Simulation summary

orthorhombic Cs3FrI4 (Cmmm, no. 65); N12; Debye temperature (elastic): 85.09 K
monoclinic Ge4TaV (C2/m, no. 12); PBEsol; Debye temperature (elastic): 471.4 K
In2ICl (C2/m); MACE-MPA-0 (machine-learned potential) (remark: doubtful: it relaxed to a cell whose proportions differ from the given one's by over 8%); Debye temperature (elastic): 90.35 K
Hf2SnN (R-3m); PBEsol; Debye temperature (elastic): 258.9 K